* Pt2Si [No. 139], antisite mixing between the sublattices, S_LRO = 0.75, versus 1 for the ordered crystal and 0 for random site occupancy, static ions, orientational average: LDA + Kubo-Greenwood on PBEsol geometries (remark: not checked against measurements; spin-orbit coupling, which is left out, would probably raise it; even the perfect host changes shape in PBEsol, so it may not keep this structure; the lattice partly rebuilt itself on relaxing; a cell changed shape, which a film might not allow) residual resistivity ρ_0 111 μΩ cm
* Ta2N [No. 164], random substitution of nitrogen by oxygen, 3.0 defects per 100 lattice sites, i.e. 9% of the N sublattice, static lattice, directionally averaged: r²SCAN + Kubo-Greenwood on PBEsol geometries (remark: not checked against measurements; over 15% unsure, as the sampled cells differ; the extrapolation to zero broadening is over 20% unsure) residual resistivity ρ_0 15.7 μΩ cm, residual resistivity per unit defect concentration 5.2 μΩ cm per % of sites
* TiSi [Pnma], randomly placed Si atoms on Ti sites, 12.0 per 100 lattice sites, or 24% of the Ti sites, atoms at rest, averaged over directions: LDA + Kubo-Greenwood on PBEsol geometries (remark: not checked against measurements; may be somewhat high, as the method gives the perfect crystal a resistivity too; the host has few or slow carriers, so it may be off severalfold; the lattice partly rebuilt itself on relaxing) residual resistivity ρ_0 169 μΩ cm, residual resistivity per unit defect concentration 14 μΩ cm per % of sites
* Ir [No. 225], O atoms randomly occupying interstitial sites, concentration of 5.8 per 100 host sites, no thermal vibrations, isotropic average: r²SCAN + Kubo-Greenwood on PBEsol geometries (remark: not checked against measurements) residual resistivity ρ_0 28.3 μΩ cm, residual resistivity per unit defect concentration 4.9 μΩ cm per % of sites
* Al3Zr [No. 139], random vacancies on the Zr sublattice, tetragonal D0_23, overall defect site fraction 2.9/100, or 12% on the zirconium sublattice, frozen lattice, mean over directions: LDA + Kubo-Greenwood on PBEsol geometries (remark: not checked against measurements) residual resistivity ρ_0 101 μΩ cm, residual resistivity per unit defect concentration 35 μΩ cm per % of sites
* Al3Nb [No. 139], random substitution of niobium by aluminum, D0₂₂-type, defect concentration 12% on the niobium sublattice, 3.1 per 100 sites overall, no phonons, direction-averaged: r²SCAN + Kubo-Greenwood on PBEsol geometries (remark: not checked against measurements; the host has few or slow carriers, so it may be off severalfold) residual resistivity ρ_0 298 μΩ cm, residual resistivity per unit defect concentration 95 μΩ cm per % of sites
* Co [No. 194], H atoms randomly occupying interstitial sites, concentration of 6.2 per 100 lattice sites, magnetic moments initialized parallel, no lattice vibrations, isotropic average, spin-up and spin-down channels conducting in parallel: PBEsol + Kubo-Greenwood (remark: not checked against measurements; the extrapolation to zero broadening is over 20% unsure; may be somewhat high, as the method gives the perfect crystal a resistivity too; spin mixing could raise it; functionals differ widely on it) residual resistivity ρ_0 5.6 μΩ cm, residual resistivity per unit defect concentration 0.90 μΩ cm per % of sites
* IrAl [No. 221], O atoms randomly occupying interstitial sites, concentration of 2.8 per 100 host sites, no thermal vibrations, isotropic average: PBEsol + Kubo-Greenwood (remark: not checked against measurements; spin-orbit coupling, which is left out, would probably raise it) residual resistivity ρ_0 90.9 μΩ cm, residual resistivity per unit defect concentration 32 μΩ cm per % of sites
* Rh2Si [Pnma], randomly placed Si vacancies, 6.2 per 100 lattice sites, or 19% of the Si sites, atoms at rest, averaged over directions: LDA + Kubo-Greenwood on PBEsol geometries (remark: not checked against measurements; may be somewhat high, as the method gives the perfect crystal a resistivity too; the perfect host distorts too) residual resistivity ρ_0 85.5 μΩ cm, residual resistivity per unit defect concentration 14 μΩ cm per % of sites
* AuAl2 [No. 225], random substitution of gold by aluminum, 5.8 defects per 100 lattice sites, i.e. 17% of the Au sublattice, static lattice, directionally averaged: r²SCAN + Kubo-Greenwood on PBEsol geometries (remark: not checked against measurements; spin-orbit coupling, which is left out, would probably raise it) residual resistivity ρ_0 14.4 μΩ cm, residual resistivity per unit defect concentration 2.5 μΩ cm per % of sites
* Al5W [P6322], randomly placed Al vacancies, 6.2 per 100 lattice sites, or 8% of the Al sites, atoms at rest, averaged over directions: PBEsol + Kubo-Greenwood (remark: not checked against measurements; many defects may have changed form on relaxing) residual resistivity ρ_0 140 μΩ cm, residual resistivity per unit defect concentration 22 μΩ cm per % of sites
* Al3Sc [No. 221], random substitution of scandium by aluminum, 5.8 defects per 100 lattice sites, i.e. 23% of the Sc sublattice, static lattice, directionally averaged: PBEsol + Kubo-Greenwood (remark: not checked against measurements) residual resistivity ρ_0 44.2 μΩ cm, residual resistivity per unit defect concentration 7.7 μΩ cm per % of sites
* Mo3Al [No. 223], random substitution of molybdenum by aluminum, 3.1 defects per 100 lattice sites, i.e. 4% of the Mo sublattice, static lattice, directionally averaged: LDA + Kubo-Greenwood on PBEsol geometries (remark: not checked against measurements) residual resistivity ρ_0 105 μΩ cm, residual resistivity per unit defect concentration 34 μΩ cm per % of sites
* amorphous-phase Ta30Al45C25, quenched from the melt, no thermal motion: PBEsol + Kubo-Greenwood (remark: the same calculation in r2SCAN missed its lab check on glasses; some light atoms bonded to each other; a learned potential made the glass) residual resistivity 179 μΩ cm
* Ni2Si [Pnma], randomly placed Si vacancies, 3.1 per 100 lattice sites, or 9% of the Si sites, atoms at rest, averaged over directions: LDA + Kubo-Greenwood on PBEsol geometries (remark: not checked against measurements; the extrapolation to zero broadening is over 20% unsure) residual resistivity ρ_0 60.5 μΩ cm, residual resistivity per unit defect concentration 19 μΩ cm per % of sites
* PdAl [No. 198], random vacancies on the Al sublattice, 6.2 defects per 100 lattice sites, i.e. 12% of the Al sublattice, static lattice, directionally averaged: r²SCAN + Kubo-Greenwood on PBEsol geometries (remark: not checked against measurements) residual resistivity ρ_0 68.1 μΩ cm, residual resistivity per unit defect concentration 11 μΩ cm per % of sites
* NiSi2 [Fm-3m], randomly placed P atoms on Si sites, 5.8 per 100 lattice sites, or 9% of the Si sites, atoms at rest, averaged over directions: LDA + Kubo-Greenwood on PBEsol geometries (remark: not checked against measurements) residual resistivity ρ_0 26.4 μΩ cm, residual resistivity per unit defect concentration 4.6 μΩ cm per % of sites
* Mo [Im-3m], randomly placed P atoms on Mo sites, 12.0 per 100 lattice sites, atoms at rest, averaged over directions: r²SCAN + Kubo-Greenwood on PBEsol geometries (remark: not checked against measurements) residual resistivity ρ_0 87.6 μΩ cm, residual resistivity per unit defect concentration 7.3 μΩ cm per % of sites
* TiN [No. 225], random substitution of nitrogen by carbon, 2.9 defects per 100 lattice sites, i.e. 6% of the N sublattice, static lattice, directionally averaged: r²SCAN + Kubo-Greenwood on PBEsol geometries (remark: not checked against measurements) residual resistivity ρ_0 2.4 μΩ cm, residual resistivity per unit defect concentration 0.83 μΩ cm per % of sites
* CoSi2 [No. 225], random substitution of silicon by carbon, 5.8 defects per 100 lattice sites, i.e. 9% of the Si sublattice, static lattice, directionally averaged: LDA + Kubo-Greenwood on PBEsol geometries (remark: not checked against measurements; many defects may have changed form on relaxing; not fully relaxed) residual resistivity ρ_0 180 μΩ cm, residual resistivity per unit defect concentration 31 μΩ cm per % of sites
* amorphous-phase Ta48Al12C40, quenched from the melt, no thermal motion: r²SCAN + Kubo-Greenwood on PBEsol geometries (remark: this method missed its lab check on glasses; some light atoms bonded to each other; one sample is partly crystalline; a learned potential made the glass) residual resistivity 209 μΩ cm
* NiAl [No. 221], random substitution of nickel by aluminum, 2.8 defects per 100 lattice sites, i.e. 6% of the Ni sublattice, static lattice, directionally averaged: LDA + Kubo-Greenwood on PBEsol geometries (remark: not checked against measurements) residual resistivity ρ_0 6.2 μΩ cm, residual resistivity per unit defect concentration 2.2 μΩ cm per % of sites
* OsSi [No. 221], antisite mixing between the sublattices, S_LRO = 0.75, versus 1 for the ordered crystal and 0 for random site occupancy, static ions, orientational average: r²SCAN + Kubo-Greenwood on PBEsol geometries (remark: not checked against measurements; the true value may be far higher, owing to localization; run without spin, though such a defect may be magnetic; spin-orbit coupling, which is left out, would probably raise it; the lattice partly rebuilt itself on relaxing) residual resistivity ρ_0 336 μΩ cm
* Cr3Si [No. 223], random vacancies on the Si sublattice, 6.2 defects per 100 lattice sites, i.e. 25% of the Si sublattice, static lattice, directionally averaged: PBEsol + Kubo-Greenwood (remark: not checked against measurements; the extrapolation to zero broadening is over 20% unsure) residual resistivity ρ_0 49.9 μΩ cm, residual resistivity per unit defect concentration 8.0 μΩ cm per % of sites
* RuAl [No. 221], O atoms randomly occupying interstitial sites, concentration of 11.8 per 100 host sites, no thermal vibrations, isotropic average: r²SCAN + Kubo-Greenwood on PBEsol geometries (remark: not checked against measurements; over 15% unsure, as the sampled cells differ) residual resistivity ρ_0 180 μΩ cm, residual resistivity per unit defect concentration 15 μΩ cm per % of sites
* Ti [P63/mmc], randomly placed interstitial O atoms, 12.0 per 100 lattice sites, atoms at rest, averaged over directions: LDA + Kubo-Greenwood on PBEsol geometries (remark: not checked against measurements) residual resistivity ρ_0 106 μΩ cm, residual resistivity per unit defect concentration 8.8 μΩ cm per % of sites
* AuAl [No. 11], random vacancies on the Au sublattice, 6.0 defects per 100 lattice sites, i.e. 12% of the Au sublattice, static lattice, directionally averaged: LDA + Kubo-Greenwood on PBEsol geometries (remark: not checked against measurements; the perfect host distorts too; a cell changed shape, which a film might not allow) residual resistivity ρ_0 37.4 μΩ cm, residual resistivity per unit defect concentration 6.2 μΩ cm per % of sites
* Al3Ti [No. 139], random substitution of aluminum by titanium, D0₂₂-type, defect concentration 8% on the aluminum sublattice, 6.2 per 100 sites overall, no phonons, direction-averaged: LDA + Kubo-Greenwood on PBEsol geometries (remark: not checked against measurements) residual resistivity ρ_0 141 μΩ cm, residual resistivity per unit defect concentration 23 μΩ cm per % of sites
* TiSi2 [No. 63], random substitution of titanium by silicon, 3.0 defects per 100 lattice sites, i.e. 9% of the Ti sublattice, static lattice, directionally averaged: PBEsol + Kubo-Greenwood (remark: not checked against measurements; many defects may have changed form on relaxing) residual resistivity ρ_0 90.2 μΩ cm, residual resistivity per unit defect concentration 30 μΩ cm per % of sites
* TaC [Fm-3m], randomly placed H atoms on C sites, 5.8 per 100 lattice sites, or 12% of the C sites, atoms at rest, averaged over directions: LDA + Kubo-Greenwood on PBEsol geometries (remark: not checked against measurements) residual resistivity ρ_0 67.6 μΩ cm, residual resistivity per unit defect concentration 12 μΩ cm per % of sites
* TaSi2 [No. 180], random vacancies on the Ta sublattice, 5.8 defects per 100 lattice sites, i.e. 17% of the Ta sublattice, static lattice, directionally averaged: LDA + Kubo-Greenwood on PBEsol geometries (remark: not checked against measurements) residual resistivity ρ_0 182 μΩ cm, residual resistivity per unit defect concentration 31 μΩ cm per % of sites
* Cu [No. 225], H atoms randomly occupying interstitial sites, concentration of 5.8 per 100 host sites, no thermal vibrations, isotropic average: PBEsol + Kubo-Greenwood (remark: not checked against measurements) residual resistivity ρ_0 6.6 μΩ cm, residual resistivity per unit defect concentration 1.1 μΩ cm per % of sites